First-principles data

[PBE] magnesium metagermanate (MgGeO3) (C2/m): lattice constant a = 12.12 angstrom, b lattice parameter = 3.040 angstrom, unit-cell parameter c = 6.163 angstrom, ρ_calc = 4.412 g cm⁻³, average nearest-neighbor distance ⟨dNN⟩ = 1.869 angstrom, lattice angle β of the conventional cell = 106.1 deg [lab value: MgGeO3 (ilmenite, R-3): density = 4.97 g/cm³]
[r²SCAN] TiGe (P63/mmc), (0001)-oriented surface, t_film = 12.7 Å (remark: doubtful: it includes the strain energy of another functional's geometry): surface formation energy = 1.31 J m⁻²
[PBE+D3(BJ)] ordered GaTe0.5Se0.5 (P-3m1), two-dimensional structure, 2 monolayers: EA = 3.91 eV
[PBE] MoNiSi (F-43m), (110) surface, 4.0 Å film: N(E) within ~0.2 eV of EF = 0.730 states/eV per atom, maximum atom-resolved spin moment = 0.000 μ_B